Simulation summary

At the r2SCAN level, As on Si's site next to interstitial C in diamond cubic Si (space group Fd-3m) (charge -1, Cs symmetry, local vibrational mode: the highest of 2) shows a proportion of the vibrational mode's kinetic energy localised on the carbon of the defect of 0.83, a fraction of the mode's kinetic energy on a Si atom 1.81 Å from the defect's C atom of 0.09, a fraction of the mode's kinetic energy on a Si atom 1.82 Å from the defect's C atom of 0.07 and an angle between ⟨110⟩ and the displacement of the defect C atom of 8 °.
According to r2SCAN, Si on Hf's site next to interstitial N in monoclinic HfO2 (space group P21/c) (charge -1, at a 4-fold site of O, C1 symmetry, local vibrational mode: the 2nd highest of 4) has a mode kinetic energy fraction on O at 1.65 Å from the defect Si atom (higher value of 2 such neighbors) of 0.40, a proportion of the vibrational mode's kinetic energy localised on the silicon of the defect of 0.27, a fraction of the mode's kinetic energy on an O atom 1.65 Å from the defect's Si (smaller fraction of 2 such atoms) of 0.19, a fractional contribution to the kinetic energy of the mode from one oxygen atom located 1.45 Å from the defect nitrogen of 0.02 and a proportion of the vibrational mode's kinetic energy localised on the nitrogen of the defect of 0.02.
At the r2SCAN level, the complex formed by an interstitial hydrogen atom and oxygen-site carbon in alpha-quartz silica (space group P3_221, no. 154) (charge 0, C1 symmetry, local vibrational mode: the 2nd highest of 2, a bend or wag of H across its bond to C, in a phonon gap) shows a proportion of the vibrational mode's kinetic energy localised on the hydrogen of the defect of 0.55, a proportion of the vibrational mode's kinetic energy localised on the carbon of the defect of 0.20, a mode KE fraction on one Si at 1.80 Å from defect C (higher of 2 values) of 0.10, a kinetic energy fraction of the mode localized on the smaller contributor of the 2 Si neighbors at 1.80 Å from the defect C of 0.10 and a polar angle θ of the displacement relative to c (defect H) of 56 °.
At the r2SCAN level, the complex formed by a carbon interstitial and silicon-site boron in 4H-silicon carbide (4H polytype, charge 0, Cs symmetry, local vibrational mode: the 5th highest of 5, mostly of atoms other than the defect's C and B, in a phonon gap) shows a fraction of the mode's kinetic energy on one C atom 1.52 Å from the defect C atom of 0.69, a modal KE fraction (nearby Si, higher value of 2) of 0.06 and a mode kinetic energy fraction on the smaller contributor of 2 nearby Si atoms of 0.06.